First-principles data

We ran r2SCAN on Rh3Cr2 [#139] and found that its length of lattice vector a is 2.650 angstrom and its cell parameter along the c axis is 18.27 angstrom.

We ran r2SCAN on Rh substituting for Ni in BaCo3NiO8 [R-3m] (1 in 4) and found that its length of lattice vector a is 5.633 angstrom, its cell parameter along the c axis is 18.68 angstrom, its mean dopant–neighbour distance over the 6 closest atoms is 1.973 angstrom and its lattice volume change on a per-atom basis is 1.515 %.

We ran r2SCAN+D3(BJ) on tantalum substituting for titanium in 1T-TiTe2 (1 of 9 replaced) and found that its length of lattice vector a is 3.766 angstrom, its cell parameter along the c axis is 6.617 angstrom, its mean dopant–neighbour distance over the 6 closest atoms is 2.783 angstrom and its lattice volume change on a per-atom basis is 0.284 %.

We ran r2SCAN on zinc substituting for indium in Al4GaInP6 [#156] (1 of 4 replaced) and found that its length of lattice vector a is 3.896 angstrom, its cell parameter along the c axis is 19.22 angstrom, its mean dopant–neighbour distance over the 4 closest atoms is 2.354 angstrom and its lattice volume change on a per-atom basis is -1.241 %.

We ran HSE06+D3 on In2S2Se [#166] and found that its length of lattice vector a is 3.847 angstrom, its cell parameter along the c axis is 27.61 angstrom, its crystal density is 5.249 g/cm^3, its nearest-neighbor distance averaged over all atoms is 2.594 angstrom and its mean layer spacing is 9.201 angstrom.

We ran r2SCAN on scandium substituting for platinum in L12 Pt3Fe (doped with 16.7% scandium) (remark: not the ground state) and found that its length of lattice vector a is 3.917 angstrom, its mean dopant–neighbour distance over the 12 closest atoms is 2.770 angstrom and its lattice volume change on a per-atom basis is 2.057 %.

When mercury substituting for aluminum in Heusler AlFe2Mn [#225] (1 of 8 replaced) is calculated with PBEsol (remark: not the ground state), the length of lattice vector a is 5.641 angstrom, the mean dopant–neighbour distance over the 8 closest atoms is 2.537 angstrom and the lattice volume change on a per-atom basis is 2.178 %.

When ZnN2F2 [C2/m] is calculated with rVV10, the length of lattice vector a is 5.580 angstrom, the b-axis lattice constant is 3.222 angstrom and the cell parameter along the c axis is 7.848 angstrom.

When Hf2Mn3Ga [P63/mmc] is calculated with r2SCAN, the length of lattice vector a is 4.925 angstrom, the cell parameter along the c axis is 8.182 angstrom, the crystal density is 11.43 g/cm^3, the nearest-neighbor distance averaged over all atoms is 2.532 angstrom and the shortest interatomic distance d_min is 2.297 angstrom.

We ran r2SCAN on indium substituting for lead in Pb3Zr5Sb [#193] (1 of 12 replaced) and found that its length of lattice vector a is 8.902 angstrom, its cell parameter along the c axis is 6.053 angstrom, its mean dopant–neighbour distance over the 9 closest atoms is 3.105 angstrom and its lattice volume change on a per-atom basis is -0.148 %.

When Pd substituting for Ir (13-fold site) in Ti5MnIr6 [Immm] (1 in 12) is calculated with r2SCAN, the length of lattice vector a is 4.161 angstrom, the b-axis lattice constant is 6.909 angstrom, the cell parameter along the c axis is 12.35 angstrom, the mean dopant–neighbour distance over the 13 closest atoms is 2.812 angstrom and the lattice volume change on a per-atom basis is 0.261 %.

We ran r2SCAN on AlCu2Ta [#123] and found that its length of lattice vector a is 2.867 angstrom and its cell parameter along the c axis is 6.691 angstrom.

We ran r2SCAN on TiHf5C6 [#123] and found that its length of lattice vector a is 3.255 angstrom and its cell parameter along the c axis is 13.75 angstrom.

We ran PBEsol on Zn substituting for Ni (site 4 of 4) in Pd3Ni7 [P-6m2] (14.3% Zn) and found that its length of lattice vector a is 2.604 angstrom, its cell parameter along the c axis is 20.57 angstrom, its mean dopant–neighbour distance over the 12 closest atoms is 2.578 angstrom and its lattice volume change on a per-atom basis is 1.746 %.

We ran r2SCAN on RuRh [P-3m1] and found that its length of lattice vector a is 2.708 angstrom and its cell parameter along the c axis is 17.23 angstrom.

We ran r2SCAN on gallium substituting for iron in L12 FeNi3 [#221] (1 of 8 replaced) and found that its length of lattice vector a is 3.516 angstrom, its mean dopant–neighbour distance over the 12 closest atoms is 2.508 angstrom and its lattice volume change on a per-atom basis is 0.217 %.

We ran r2SCAN on arsenic substituting for phosphorus (next to 3 Ir and 6 Mg) in IrMgP [#189] (doped with 11.1% arsenic) and found that its length of lattice vector a is 6.394 angstrom, its cell parameter along the c axis is 3.744 angstrom, its mean dopant–neighbour distance over the 9 closest atoms is 2.655 angstrom and its lattice volume change on a per-atom basis is 1.089 %.

We ran HSE06 on rhodium substituting for strontium (4-fold site) in HfSrO3 [#63] (1 of 8 replaced) and found that its length of lattice vector a is 8.104 angstrom, its b-axis lattice constant is 8.137 angstrom, its cell parameter along the c axis is 8.171 angstrom, its mean dopant–neighbour distance over the 4 closest atoms is 2.276 angstrom and its lattice volume change on a per-atom basis is -1.532 %.

When arsenic substituting for tellurium in NiAs-type MgTe [#194] (1 of 24 replaced) is calculated with r2SCAN, the length of lattice vector a is 4.193 angstrom, the cell parameter along the c axis is 6.854 angstrom, the mean dopant–neighbour distance over the 6 closest atoms is 2.738 angstrom and the lattice volume change on a per-atom basis is -0.859 %.

We ran r2SCAN on BaGa2Ge2 [I4/mmm] and found that its length of lattice vector a is 4.460 angstrom, its cell parameter along the c axis is 11.86 angstrom, its crystal density is 5.943 g/cm^3, its nearest-neighbor distance averaged over all atoms is 2.810 angstrom and its shortest interatomic distance d_min is 2.632 angstrom.

We ran HSE06 on Al substituting for As in a sheet of SnAs (1 in 18) and found that its length of lattice vector a is 4.075 angstrom, its vertical distance between the top and bottom atoms is 5.305 angstrom, its mean dopant–neighbour distance over the 3 closest atoms is 2.585 angstrom and its relative variation of the area per atom is 1.692 %.

We ran r2SCAN on InB5P3As3 [#8] and found that its length of lattice vector a is 11.38 angstrom, its b-axis lattice constant is 3.363 angstrom and its cell parameter along the c axis is 10.06 angstrom.

We ran PBEsol on germanium substituting for gallium in GaMn3 [#11] (1 of 8 replaced) (remark: doubtful) and found that its length of lattice vector a is 5.040 angstrom, its b-axis lattice constant is 4.146 angstrom, its cell parameter along the c axis is 5.231 angstrom, its mean dopant–neighbour distance over the 12 closest atoms is 2.557 angstrom and its lattice volume change on a per-atom basis is 0.021 %.

When Ag substituting for Li in LiH3NI [P21] (1 in 12) is calculated with HSE06+D3, the length of lattice vector a is 4.502 angstrom, the b-axis lattice constant is 5.983 angstrom, the cell parameter along the c axis is 7.453 angstrom, the average distance from the dopant site to its nearest neighbor is 2.316 angstrom and the lattice volume change on a per-atom basis is 0.658 %.